When Mg2BeZn3Te6 [P3m1, No. 156] is calculated with r2SCAN meta-GGA (remark: doubtful), the average lattice thermal conductivity at 300 K is 9.051 W m⁻¹ K⁻¹, the c-axis component of the lattice thermal conductivity tensor at 300 K is 6.376 W m⁻¹ K⁻¹ and the Tr(κL)/3 at 300 K with zero isotopic mass variance is 9.390 W m⁻¹ K⁻¹.
We ran r2SCAN meta-GGA on Nb2Pt [I4/mcm, No. 140] (+1.6% biaxial strain in the (001) plane) and found that its out-of-plane strain ε⊥ for the (001) orientation is -0.893 %.
When Zr3Nb3N4 [R32] is calculated with SG4, the density of states within about 0.2 eV of the Fermi energy is 0.514 states/eV per atom.
When AgMg2Ga [R3m, No. 160] is calculated with DFT-LDA (remark: doubtful), the density of states within about 0.2 eV of the Fermi energy is 0.320 states/eV per atom.
We ran LAK on Ta2CrCo [Fm-3m] (on the lattice of Ta2CrRu) and found that its net magnetic moment μ is 0.27 Bohr magnetons per atom.
We ran r2SCAN meta-GGA on Ga4P2AsSb [I-4, No. 82] and found that its transverse sound velocity vt of the polycrystalline aggregate is 3.143 km/s and its θD^el is 365.6 K.
When ordered AlTe0.5Se0.5 [C2, No. 5] is calculated with DFT (PBEsol), the V/N is 22.0 Å^3/atom.
We ran r2SCAN meta-GGA on Al3PAsSb [C222] (remark: without LO-TO splitting) and found that its highest Γ-point phonon frequency is 411 1/cm.
When tin(IV) selenide [Pbcn, No. 60] is calculated with r2SCAN meta-GGA, the ρ_calc is 5.771 g/cm^3, the ⟨dNN⟩ is 2.674 Å, the unit-cell parameter a is 6.225 Å, the cell parameter along the b axis is 7.634 Å, the cell parameter along the c axis is 6.700 Å and the ⟨d⟩ from the Se site to its 3 NNs is 2.728 Å. Experimentally, SnSe2 (trigonal, P-3m1) has a density of 6.01 g/cm³.
We ran DFT (PBEsol) on Si2Te5 [C2/m] (remark: doubtful: it relaxed to a cell whose proportions differ from the given one's by over 8%) and found that its heat of formation is 0.10 eV/atom.
We ran PET-OMat-S (machine-learned potential) on Eu2Fe4AsP3 [Amm2, No. 38] (remark: without LO-TO splitting) and found that its highest Γ-point phonon frequency is 403 1/cm.
When CaGaAlS4 [Cmcm, No. 63] is calculated with r2SCAN meta-GGA, the V/N is 22.8 Å^3/atom.
When alpha-Bi2SeO5 [Aem2, No. 39] (+1.6% biaxial strain in the (100) plane, other dimensions held) is calculated with HSE06+D3(BJ), the theoretical smallest valence-to-conduction band gap at the same k-point is 4.255 eV.
When Ba2CuNiGe6 [Amm2] (at 4 GPa) is calculated with r2SCAN meta-GGA, the theoretical bandgap energy is 0.00 eV.
When CaCdCu4O6 [Pmm2, No. 25] (+3% biaxial strain in the (100) plane, other dimensions held) is calculated with DFT (PBEsol), the lowest q = 0 optical phonon frequency ν_opt (minus sign if imaginary) is 70.98 1/cm.
We ran DFT (PBEsol) on CdRhF6 [R-3] and found that its V/N is 13.8 Å^3/atom.